Computed values

According to DFT-r2SCAN, ordered Zr$_{0.625}$Ti$_{0.375}$N (R$\bar{3}$m) has a volume of 11.1 Å3/atom.
According to r²SCAN+rVV10 with HSE06 band edges, Ba$_2$PdF$_6$(100) (Cmce) covered by Rh(100) (Fm$\bar{3}$m) (remark: this method failed a lab check: a barrier's change between two metals on one substrate) has a φ$_{Bn}$ of 0.970 eV and a φ$_{Bp}$ of 3.05 eV.